Simulation summary

According to PBEsol (partly with r²SCAN force constants) + T-matrix and Boltzmann transport, Ce replacing Ga in GaInZnO4 [R3m] (ordered approximant, net defect charge +1 e, 1×10²⁶ defects/m³, e-ph scattering omitted) (remark: the same calculation in r2SCAN missed its lab check on dopants that give free carriers; the defect's scattering is probably a little low; the real, disordered material conducts heat much less well) has an average rate of phonon scattering by defects at 0.5 THz of 0.021 ns⁻¹, an average rate of phonon scattering by defects at 1 THz of 0.43 ns⁻¹, an average rate of phonon scattering by defects at 1.5 THz of 4.1 ns⁻¹, an average rate of phonon scattering by defects at 2 THz of 48 ns⁻¹, an average rate of phonon scattering by defects at 3 THz of 73 ns⁻¹ and an average rate of phonon scattering by defects at 4 THz of 40 ns⁻¹.
According to PBEsol (partly with r²SCAN force constants) + T-matrix and Boltzmann transport, interstitial F in 4H-SiC [P63mc] (4H polytype, charge +1, no free-carrier scattering, 1e20 defects/cm³) (remark: the same calculation in r2SCAN missed its lab check on dopants that give free carriers; the defect's scattering is probably a little low; rough, as an atom is too loosely held to be harmonic) has an average rate of phonon scattering by defects at 2 THz of 65 ns⁻¹, an average rate of phonon scattering by defects at 3 THz of 0.84 ns⁻¹, an average rate of phonon scattering by defects at 4 THz of 3.2 ns⁻¹, an average rate of phonon scattering by defects at 6 THz of 59 ns⁻¹, an average rate of phonon scattering by defects at 8 THz of 78 ns⁻¹ and an average rate of phonon scattering by defects at 12 THz of 56 ns⁻¹.